| formula | space group | case | functional | electronic density of states near the Fermi level (within about 0.4 eV) [states/eV per atom] |
|---|---|---|---|---|
| YB6 | Pm-3m | neutral C interstitial, 28-atom cell | PBE | 0.116 |
| hexagonal TiMoTe₄ | P-6m2 | neutral fluorine at an interstitial site (Fᵢ), biaxially strained by +1.5% in the (0001) plane, cell of 24 atoms | rev-vdW-DF2 | 0.413 |